Calculated properties

Q: What does HSE06 give for Ti on Hf's site next to interstitial H in HfO2 in Pca21 (charge +2, spin 1/2, about C1 symmetry, nucleus: Hf with 7 O at 2.03 to 2.23 Å, 3.17 Å from the atom with the most spin) (remark: hardly checked against measurements for such a metal; the electron may be partly the host's own; the isotropic part lacks core polarization)?
A: The A_iso(¹⁷⁷Hf) is -6.50 MHz and the ¹⁷⁷Hf dipolar HFC A_dip (A∥ = A_iso + 2A_dip) is -0.18 MHz.